Compound & Space group & System & Method & Remark & Result & experiment \\
\hline
SrHSBr & #186 & - & r²SCAN & - & lowest zone-centre optic mode frequency (negative when imaginary) 26.58 1/cm & - \\
HfAl$_2$Mn$_3$ & #123 & [100]–[001] shear strain: +1.8% & MACE-MPA-0 (machine-learned potential) & without LO-TO splitting & maximum zone-center phonon frequency (no LO-TO splitting) 256 1/cm & - \\
Ag$_2$HfWO$_6$ & #148 & - & HSE06 & - & Debye characteristic temperature from elastic data 424.6 K & - \\
PdNi$_2$Al & #123 & at 7.5 gigapascals & HSE12 & doubtful: the cell isn't fully relaxed & volume 12.2 Å3/atom & - \\
zinc-blende magnesium selenide & #216 & biaxially strained by +3% in the (001) plane & vdW-DF & - & elastic strain energy 7.039 meV atom⁻¹; mean in-plane stress σ$_∥$ (positive = tensile) 1.291 GPa & - \\
K$_4$IClBr$_2$ & #82 & - & PBEsol & - & m$_e$* 0.48 m0 & - \\
BaCu$_2$O$_3$ & #65 & - & PBEsol & - & K$_0$ 97 GPa & - \\
Pb$_3$STe$_2$ & #12 & - & LDA & - & volume 29.3 Å3/atom & - \\
BaCdOSe & #186 & +1.5% biaxial strain in (0001), no Poisson relaxation & LDA & - & calculated direct gap E$_g$,dir 1.472 eV & - \\
Al$_4$GeSiO$_{10}$ & #38 & - & HSE06 & - & calculated direct gap E$_g$,dir 6.422 eV & - \\
BaMgPH & P63mc & -3% biaxial strain in the (0001) plane, other dimensions held & PBEsol+D3(BJ)+SOC & - & elastic strain energy 16.92 meV atom⁻¹; mean in-plane stress σ$_∥$ (positive = tensile) -4.483 GPa & - \\
C2F4 & P21/c & at 3 GPa & HSE06+D3 & - & volume 10.9 Å3/atom & - \\
LaIrGe$_2$Sn & #107 & - & HSE06 & without LO-TO splitting & maximum zone-center phonon frequency (no LO-TO splitting) 252 1/cm & - \\
Pb$_3$Ge$_3$Si$_2$ & #25 & - & PBEsol & - & calculated electronic band gap 0.00 eV & - \\
Cs$_2$PdH$_6$ & #225 & - & MACE-MPA-0 (machine-learned potential) & - & volume 20.1 Å3/atom & - \\
CaNiF$_6$ & #148 & - & evGW0@r2SCAN & - & calculated electronic band gap 6.39 eV & - \\
Cu$_2$IrAg & #123 & - & HSE06 & - & volume 13.6 Å3/atom & - \\
BaRh$_2$O$_6$ & #162 & - & MACE-MPA-0 (machine-learned potential) & - & lowest zone-centre optic mode frequency (negative when imaginary) 80.65 1/cm & - \\
Al$_2$TeSe$_4$ & #87 & -3% uniaxial strain parallel to [110] & SOGGA & - & lowest zone-centre optic mode frequency (negative when imaginary) 93.18 1/cm; ε$_∞$ (isotropic average) 10.70; mean long-wavelength refractive index 3.271 & - \\
La$_{10}$MgCd & #139 & - & PBEsol & - & K$_0$ 29 GPa & - \\
HfSc$_2$B$_6$ & #191 & - & r²SCAN & - & volume 10.0 Å3/atom & - \\
K$_3$Ag$_3$Sb$_2$ & #166 & - & DSH & - & calculated electronic band gap 2.02 eV & - \\
AlIn$_3$Te$_4$ & #221 & - & HSE06 & - & density of states N(E) averaged over approximately E$_F$ ± 0.4 eV 0.394 states/eV per atom; Γ-point frequency of the computational cell's topmost phonon branch 124.5 1/cm; mixing enthalpy with respect to Fm$\bar{3}$m InTe and Fm$\bar{3}$m AlTe 31.18 meV atom⁻¹ & - \\
KNaI$_2$Cl$_4$ & #2 & - & PBEsol & - & S-wave velocity of the polycrystalline material 1.166 km/s; Debye characteristic temperature from elastic data 120.6 K & - \\
In$_3$GaP$_2$Sb$_2$ & #8 & - & r²SCAN & - & formation energy per atom -0.26 eV per atom & - \\
HfNi$_2$P$_2$ & #139 & - & BEEF-vdW & - & formation energy per atom -0.73 eV per atom & - \\
magnesium orthovanadate & #64 & biaxially strained by -1% in the (001) plane & r²SCAN & - & maximum distance from V to its first-shell neighbors 1.790 Å; strain along the (001) plane normal 0.740 % & - \\
Hg$_3$Zn$_3$S$_5$Se & #156 & - & r²SCAN & without LO-TO splitting & maximum zone-center phonon frequency (no LO-TO splitting) 331 1/cm & - \\
CoAuBi3 & P21/m & - & rev-vdW-DF2 & - & density of states N(E) averaged over approximately E$_F$ ± 0.2 eV 0.607 states/eV per atom & - \\
tantalum digermanide & #139 & - & PBEsol & - & electrical resistivity at 300 K 10.0 μΩ cm & TaGe2 (CrSi2 type, P6222): resistivity 35 μΩ cm (298 K) \\
MgGaN & #129 & - & AM05 & - & density of states N(E) averaged over approximately E$_F$ ± 0.4 eV 0.077 states/eV per atom & - \\
BaSrCrTaO$_6$ & #216 & at 4 gigapascals & HSE06 & not the ground state & calculated electronic band gap 3.67 eV & - \\